Simulation summary

compound & space group & case & method & remark & result \\
\hline
amorphous Si₃N₄ slab terminated by NH₂ (4.3 nm⁻²) and NH (4.3 nm⁻²) & - & C atom (in C6H10; bonded to 2 C, and to N of the surface) of reacted 3-hexyne (inserted into a surface Si-N bond), adsorption density 0.86 nm⁻² & PBEsol ΔSCF on r2SCAN+rVV10 geometries & not checked against measurements; one small patch, and a learned potential made the glass; the surface is metastable, as it has a lower form; other products may be lower & core-level C 1s binding-energy shift (relative to C bonded to 2 C in gaseous hexyne) -0.70 eV \\
clean W(110) & - & H2O adsorbed on a full inhibitor layer of hexafluoroacetylacetone (enol) (bound by Hhfac → C5HO2F6* + ½ H2; 2.0 per nm²), 1.48 nm² surface unit cell & optB88-vdW//r2SCAN+rVV10 & r2SCAN+rVV10 missed its lab check on layers' densities and losses & molecular adsorption energy (negative if bound) -1.03 eV \\
α-quartz silica & P3₂21 & yttrium on the silicon site (YSi), charge 0, spin 1/2, about C1 symmetry, nucleus: Si with 4 O at 1.60 to 1.61 Å, 3.53 Å from the atom with the most spin & DD-PBE0 on HSE06 geometries & the isotropic part lacks core polarization & isotropic ²⁹Si hyperfine coupling a 1.51 MHz; axial ²⁹Si hyperfine coupling b (A∥ = a + 2b) -0.40 MHz \\
ferroelectric orthorhombic hafnium oxide & - & migration of the phosphorus interstitial, path: the lowest for long-range travel along one line, charge -1 & HSE06 & not checked against measurements & migration barrier 0.72 eV \\
transition state of the second step of aqueous silicon–nitrogen bond cleavage by H₂SO₄ in the silicon nitride model compound Si(NH₂)₃–N(SiH₃)₂ & - & 3 further explicit waters, etchant at 1 mol/L, its parts already together, associative path; at this point: H transfer & ωB97M-V/SMD//B3LYP-D4 & - & Si-N Wiberg bond order (bond to the leaving group) 0.74; intrinsic atomic orbital charge on the central Si 1.72 e; intrinsic atomic orbital charge on the leaving N -1.33 e \\
bixbyite indium oxide & - & phosphorus on the oxygen site (PO), 1×10²⁰ cm⁻³ defects in the +1 charge state, P displaced from the lattice site on relaxation, without phonon–carrier scattering & HSE06 (partly with r2SCAN force constants) + T-matrix and Boltzmann transport & the same calculation in r2SCAN missed its lab check on dopants that give free carriers; the defect's scattering is probably a little low & lattice thermal conductivity at 200 K 15.5 W/(m K); lattice thermal conductivity at 400 K 7.83 W/(m K); lattice thermal conductivity at 600 K 5.55 W/(m K) \\
substitutional N on the O site in amorphous In-Ga-O (In:Ga = 3:1) & - & oxygen position formerly bound to one gallium (2.01 Å) and three indium atoms (2.07, 2.08, 2.28 Å) & DD-PBE0 & a learned potential made the glass; not checked against measurements, and a related check on crystals missed; one site in one model & reaction energy of filling the O vacancy (negative if favourable) (from ½N2, charge 0 when empty and -1 when filled, Fermi level at the conduction band minimum) 0.60 eV; reaction energy of filling the O vacancy (negative if favourable) (from ½N2, charge +2 when empty and -1 when filled, Fermi level at the conduction band minimum) 0.57 eV \\
splitting of the silicon–bromine bond of SiH₂(SiH₃)–Br (a cluster mimicking silicon etched with a halogen) by solvent water with assistance from HF & - & 1 M etchant, 3 more waters treated explicitly, direct channel with no intermediate adduct, distinct from the lowest-lying path found & ωB97M-V/SMD//B3LYP-D4 & this method missed its lab check; rough, as a constrained structure stands in for a saddle & Gibbs energy barrier at 25 °C (largest rise from the reactants or any minimum reached first) 46.0 kJ/mol \\
single gas-phase pair of neutral Fe and Co atoms & - & lowest electronic state found, unrestricted calculation & scalar-relativistic r2SCAN & - & net number of unpaired spins (0.25 Å apart) 3; net number of unpaired spins (0.3 Å apart) 3; net number of unpaired spins (0.35 Å apart) 3; net number of unpaired spins (0.4 Å apart) 3; net number of unpaired spins (0.45 Å apart) 1; net number of unpaired spins (0.5 Å apart) 3 \\
interstitial As at the Σ13 (510)[001] symmetric tilt grain boundary in diamond-cubic Si & - & charge 0e, solute coverage 1/1.51 nm⁻² & HSE06 & not checked against measurements & segregation energy from an interstitial site in bulk Si (negative if bound) (most stable site) -2.26 eV \\
am-InGaZnO₄ & - & Zn atom (neighbours O at 1.86, 1.98 and 2.05 Å; nearest metal Ga at 2.76 Å; 1.9 Å from the defect) at an O vacancy (charge +1; the missing O was bonded to 2 Ga and 1 Zn; nearest metals Ga at 1.7 Å, Zn at 1.9 Å, In at 2.8 Å, Ga at 2.8 Å and In at 3.4 Å) & r2SCAN & not checked against measurements; a learned potential made the glass; the isotropic part lacks core polarization; this form is never the stable one in HSE06 & isotropic ⁶⁷Zn hyperfine coupling 118 MHz; principal ⁶⁷Zn hyperfine value (smallest in size) 105 MHz; principal ⁶⁷Zn hyperfine value (middle in size) 112 MHz; principal ⁶⁷Zn hyperfine value (largest in size) 137 MHz \\
Fe single atom on pristine 1T-phase PtS₂ monolayer, free-standing & - & - & RPBE on r2SCAN+rVV10 geometries & the same calculation in r2SCAN+rVV10 missed its lab check & binding energy (at its deepest site, against the free atom, positive if bound) 2.57 eV; energy relative to the free atom (at the transition state for passing through) -0.72 eV \\
tantalum disilicide & P6₂22 & cobalt on the tantalum site (CoTa) & r2SCAN & not checked against measurements & solution energy (against bulk Co and bulk Ta) 2.34 eV \\
step Ti(C₂H₅)F₃* + H* → TiF₃* + C₂H₆* on the Al-terminated γ-TiAl(110) surface & - & - & r2SCAN+rVV10//rev-vdW-DF2 & this method puts whole depositions too far uphill; the energy of spin polarization is rev-vdW-DF2's; the slab's lower magnetic state isn't used & reaction energy (each species adsorbed separately) 0.69 eV \\
gallium arsenide & F4̄3m & Ga vacancy at the Ga core of the 90° Shockley partial, Burgers vector 1/6⟨112⟩, line along ⟨110⟩, glide plane (111), core structure: glide set, with the double-period reconstruction, one defect per 16.0 Å of line & HSE06 on r2SCAN geometries & the same calculation in r2SCAN missed its lab check in Si; includes the potential of a charged line, which depends on the cell & binding energy to the dislocation (positive if they attract, Fermi level at mid-gap, charge +1 at the core and -2 in the bulk) 2.12 eV; binding energy to the dislocation (positive if they attract, charge +1) 2.63 eV; binding energy to the dislocation (positive if they attract, charge -1) 1.87 eV; binding energy to the dislocation (positive if they attract, charge -3) -0.85 eV \\
gaseous BH3(NHMe2) & - & name: (dimethylamine)trihydridoboron & ωB97X-D3(BJ) & - & zero-point energy 3.475 eV \\
RuAl(110) with 4.0 Cl per square nanometre adsorbed on its terrace & - & etch step *AlCl2 + *Cl → AlCl3(g) (the Al is an adatom, and takes Cl from the terrace), surface unit cell of 1.00 nm² & RPBE//r2SCAN+rVV10 & not checked against measurements; its electronic state is in doubt; r2SCAN+rVV10's magnetism here may be an artefact & reaction energy (to the separated products) 0.94 eV; reaction energy (to the adsorbed products, before desorption) 0.11 eV; desorption energy of the gaseous product 0.83 eV; reaction energy (to the adsorbed product in its lowest form found) -0.14 eV; desorption energy of the gaseous product (from its lowest adsorbed form found) 1.08 eV \\
dissociation of SiH₃N(C(CH₃)(NCH₃))(CH₃)* into Me-amd* and SiH₃* on Ir(111) & - & Me-amd: N,N'-dimethylacetamidinate & optB88-vdW//rev-vdW-DF2 & the same calculation in rev-vdW-DF2 missed its lab check; it probably has a faster way to split; only an estimate, as no saddle converged; a reactant or product has no intact minimum & energy of the transition state relative to the gas-phase reactant -0.58 eV \\
single gas-phase pair of neutral Sr and I atoms & - & b = 0 trajectory on the lowest electronic state found, as a function of relative translational energy & scalar-relativistic MP2 & not checked against measurements & distance of closest approach (at 1000 eV) 0.703 Å; distance of closest approach (at 3000 eV) 0.4945 Å \\
CF₃CO* dissociation into CF₃* and CO* on N-precovered Rh(111) (4.0 N/nm²) & - & 1.01 nm² surface supercell & harmonic transition-state theory on rev-vdW-DF2 & this method missed its lab check on clean surfaces' barriers & log10 of the forward rate constant in s⁻¹ (200 °C) -2.0; log10 of the forward rate constant in s⁻¹ (300 °C) 0.8; log10 of the forward rate constant in s⁻¹ (400 °C) 2.7; log10 of the backward rate constant in s⁻¹ (300 °C, per site at unit coverages) -7.8 \\
vapor-phase H₂ addition to MoOCl₃ producing MoH(OH)Cl₃ & - & - & PW6B95-D3(BJ)//ωB97X-D3(BJ) & not checked against measurements & activation enthalpy at 298 K (from separated reactants, doublet path) 160.3 kJ/mol \\
GeH₂(OH)-SGeH₃ + Br₂ reaction in water (Ge–S bond oxidation, cluster model of GeS₂) & - & with 3 extra water molecules treated explicitly, 1 mol L⁻¹ etchant, oxidation via a multistep mechanism & ωB97M-V/SMD//B3LYP-D4 & this method missed its lab check; the vibrations don't confirm a saddle; B3LYP-D4 and ωB97M-V disagree, so the saddle may be misplaced & Gibbs energy barrier at 25 °C (largest rise from the reactants or any minimum reached first) 31.2 kJ/mol; log10 of the Eyring rate per bond in s⁻¹ (25 °C, 1 mol/L of etchant) 7.3; log10 of the second-order Eyring rate constant per bond in L mol⁻¹ s⁻¹ (25 °C, dilute limit) 7.3 \\
amorphous In-Ga-Zn oxide (In:Ga:Zn = 5:1:3) & - & O atom (bonded to 3 In and 1 Zn; 3.94 Å from the defect) at an O vacancy holding one H (charge +1; as H on metal; the missing O was bonded to 3 In and 1 Zn; nearest metals In at 2.0 Å, In at 2.2 Å, Zn at 2.2 Å, In at 2.7 Å and In at 3.5 Å) & r2SCAN & not checked against measurements; a learned potential made the glass; without the cell's charged background, about 0.2 eV higher per unit of positive charge; with the core hole its sign may differ & initial-state O 1s binding-energy shift (relative to its element's mean in the defect-free film) 0.28 eV; initial-state O 1s binding-energy shift (relative to the same atom without the defect) 0.01 eV \\
In₄Lu₅Ni₂ & Pbam & cell edges c, a, b in order of increasing length & r2SCAN & - & lattice constant a 7.789 Å; lattice constant b 17.539 Å; lattice constant c 3.508 Å \\